Computed values

r²SCAN0 predicts that CuLiSc$_{2}$Se$_{4}$ in I-42m ([100]–[001] shear strain: +3.6%) has a calculated band gap of 3.49 eV.